DFT results

RPBE on rescaled rev-vdW-DF2 geometries gives fluorine in-diffusion at the N-terminated ε-TaN(10-11) surface (1.2 F atoms/nm², from the lowest-energy site within 2.15 Å below the surface to the lowest-energy site at a depth of 2.15–4.3 Å) (remark: not checked against measurements; metastable, as a structure with a displaced host atom lies lower; the saddle leads to a state with a displaced host atom; not the effective barrier, as the route passes a lower minimum that would trap the atom) a transition-state energy relative to the initial state, excluding zero-point energy of 1.93 eV.

rev-vdW-DF2 gives inward diffusion of F at the Si-terminated hexagonal MoSi2(10-11) surface (1.4 F atoms/nm², from its most stable site up to 2.15 Å deep to that 2.15 to 4.3 Å deep) (remark: not checked against measurements; the saddle leads to a state with a displaced host atom; not the effective barrier, as the route passes a lower minimum that would trap the atom) a transition-state energy relative to the initial state, excluding zero-point energy of 0.71 eV.